First-principles data

We ran r2SCAN+rVV10 on the (11-20) surface of Co3Ge2 in P-6m2 (7.8 Å film) and found that its density of states N(E) averaged over approximately E$_F$ ± 0.2 eV is 0.626 states/eV per atom, its spin polarisation near the Fermi level is -21.69 % and its largest single-site spin moment (m$_{max}$) is 1.494 μB.
We ran DFT-PBE on a (010)-oriented Ba$_3$Al$_2$Si$_2$ surface in Immm, orthorhombic (5.1-Å-thick slab) and found that its density of states N(E) averaged over approximately E$_F$ ± 0.2 eV is 1.009 states/eV per atom.
When the (001) surface of Co2Pd in Immm (11.9 Å film) is calculated with DFT-PBEsol, the density of states N(E) averaged over approximately E$_F$ ± 0.2 eV is 1.147 states/eV per atom, the spin polarisation near the Fermi level is -73.98 % and the largest single-site spin moment (m$_{max}$) is 1.989 μB.
We ran DFT-PBEsol on a (100)-oriented Ti$_3$Cr$_2$N$_5$ surface in C2/m, monoclinic (8.5-Å-thick slab) and found that its density of states N(E) averaged over approximately E$_F$ ± 0.2 eV is 0.422 states/eV per atom, its spin polarisation near the Fermi level is -8.38 % and its largest single-site spin moment (m$_{max}$) is 1.663 μB.
When a (110) film of MoNi (about 11 Å thick ({100} on the underlying cubic axes), with Ag for the outermost Ni) is calculated with DFT-PBE, the density of states N(E) averaged over approximately E$_F$ ± 0.2 eV is 0.767 states/eV per atom.
We ran PW91 on a (001)-oriented orthorhombic PtSi surface in Pnma, orthorhombic (9.0-Å-thick slab) and found that its density of states N(E) averaged over approximately E$_F$ ± 0.2 eV is 0.414 states/eV per atom.
We ran DFT-PBEsol on a (010)-oriented Hf$_2$TiC$_3$ surface in Cmmm, orthorhombic (13.5-Å-thick slab) and found that its density of states N(E) averaged over approximately E$_F$ ± 0.2 eV is 0.160 states/eV per atom.
We ran DFT-r2SCAN on the (100) surface of C54 TiGe2 in Fddd (6.2 Å film) and found that its density of states N(E) averaged over approximately E$_F$ ± 0.2 eV is 0.761 states/eV per atom.
When the (11-20) surface of InGaTe2 in R-3m (6.3 Å film) is calculated with DFT-PBE, the density of states N(E) averaged over approximately E$_F$ ± 0.2 eV is 0.274 states/eV per atom.
We ran optB86b-vdW on a (110)-oriented CrCo$_2$Al surface in Fm$\bar{3}$m, cubic (8.0-Å-thick slab) (remark: doubtful) and found that its density of states N(E) averaged over approximately E$_F$ ± 0.2 eV is 1.151 states/eV per atom, its spin polarisation near the Fermi level is 51.57 % and its largest single-site spin moment (m$_{max}$) is 2.044 μB.
When a (10$\bar{1}$0)-oriented Ti$_3$CN$_2$ surface in P$\bar{3}$m1, trigonal (5.2-Å-thick slab) is calculated with DFT-r2SCAN, the density of states N(E) averaged over approximately E$_F$ ± 0.2 eV is 0.435 states/eV per atom.
We ran revPBE on a thin film exposing the (100) face of ordered Ba$_{0.8}$Sr$_{0.2}$ (film thickness ~11 Å, {210}-oriented with respect to the parent cubic axes, Cs in place of the outermost Ba) and found that its density of states N(E) averaged over approximately E$_F$ ± 0.2 eV is 1.097 states/eV per atom.
When a (100)-oriented ordered NbAs$_{0.5}$P$_{0.5}$ surface in Imm2, orthorhombic (10.0-Å-thick slab) is calculated with DFT-PBEsol, the density of states N(E) averaged over approximately E$_F$ ± 0.2 eV is 0.589 states/eV per atom.
When a (010)-oriented Hf$_3$Zr$_3$SiC$_2$N$_3$ surface in Cm, monoclinic (5.0-Å-thick slab) is calculated with DFT-PBEsol, the density of states N(E) averaged over approximately E$_F$ ± 0.2 eV is 0.394 states/eV per atom.
We ran DFT-PBEsol on the (11-20) surface of WC-type MoN in P-6m2 (10.0 Å film) and found that its density of states N(E) averaged over approximately E$_F$ ± 0.2 eV is 0.541 states/eV per atom.
We ran DFT-PBEsol on a (11$\bar{2}$0)-oriented TiNbN$_2$ surface in P3m1, trigonal (4.8-Å-thick slab) (remark: doubtful) and found that its density of states N(E) averaged over approximately E$_F$ ± 0.2 eV is 0.296 states/eV per atom.
We ran WC on a (001)-oriented W$_2$Mo surface in I4/mmm, tetragonal (18.9-Å-thick slab) and found that its density of states N(E) averaged over approximately E$_F$ ± 0.2 eV is 0.787 states/eV per atom.
When a (100)-oriented D022 TaAl$_3$ surface (7.7-Å-thick slab) is calculated with DFT-PBE, the density of states N(E) averaged over approximately E$_F$ ± 0.2 eV is 0.522 states/eV per atom.
When a (110)-oriented B2 MgAu surface in Pm$\bar{3}$m, cubic (20.8-Å-thick slab) is calculated with DFT-PBEsol, the density of states N(E) averaged over approximately E$_F$ ± 0.2 eV is 0.302 states/eV per atom.
When the (100) surface of MoSi2-type Ti2Pd in I4/mmm (4.6 Å film) is calculated with DFT-PBEsol, the density of states N(E) averaged over approximately E$_F$ ± 0.2 eV is 1.650 states/eV per atom.
When a (11$\bar{2}$0)-oriented Ti$_2$CN surface in R$\bar{3}$m, rhombohedral (6.0-Å-thick slab) is calculated with DFT (LDA) (remark: doubtful: the k-mesh, or the interpolation on it, may be too coarse), the density of states N(E) averaged over approximately E$_F$ ± 0.2 eV is 0.493 states/eV per atom.
When MnP-type NiSi is calculated with AM05, the density of states N(E) averaged over approximately E$_F$ ± 0.2 eV is 0.287 states/eV per atom.
We ran DFT-PBE on the (010) surface of CoFe in Amm2 (4.0 Å film) and found that its density of states N(E) averaged over approximately E$_F$ ± 0.2 eV is 0.894 states/eV per atom, its spin polarisation near the Fermi level is -59.91 % and its largest single-site spin moment (m$_{max}$) is 2.784 μB.
When TiGeSi in C2/c, monoclinic is calculated with DFT-r2SCAN, the density of states N(E) averaged over approximately E$_F$ ± 0.2 eV is 0.331 states/eV per atom.
We ran LDA+SOC on a sheet of HfSeTe in P3m1 (2 layers) and found that its density of states N(E) averaged over approximately E$_F$ ± 0.2 eV is 0.249 states/eV per atom.
When a (110)-oriented Ru$_2$PtNi surface in P4mm, tetragonal (9.5-Å-thick slab) is calculated with WC, the density of states N(E) averaged over approximately E$_F$ ± 0.2 eV is 1.290 states/eV per atom.
We ran DFT-PBEsol on a (11$\bar{2}$0)-oriented Ge$_2$SiC surface in P3m1, trigonal (5.4-Å-thick slab) and found that its density of states N(E) averaged over approximately E$_F$ ± 0.2 eV is 0.619 states/eV per atom.
We ran DFT (LDA) on a thin film exposing the (110) face of PtGa (~10 Å thick) and found that its density of states N(E) averaged over approximately E$_F$ ± 0.2 eV is 0.369 states/eV per atom.
When PtSn$_4$ in Ccce, orthorhombic is calculated with PW91, the density of states N(E) averaged over approximately E$_F$ ± 0.2 eV is 0.307 states/eV per atom.
When a (100)-oriented NbNiAl$_2$ surface in I$\bar{4}$m2, tetragonal (3.8-Å-thick slab) is calculated with DFT-PBEsol (remark: doubtful), the density of states N(E) averaged over approximately E$_F$ ± 0.2 eV is 0.623 states/eV per atom.
When a (100)-oriented ZrCuSiP surface in P4/nmm, tetragonal (3.6-Å-thick slab) is calculated with WC, the density of states N(E) averaged over approximately E$_F$ ± 0.2 eV is 0.402 states/eV per atom.
When a (001)-oriented ZrTi$_2$N$_3$ surface in Immm, orthorhombic (18.6-Å-thick slab) is calculated with DFT-PBE, the density of states N(E) averaged over approximately E$_F$ ± 0.2 eV is 0.439 states/eV per atom.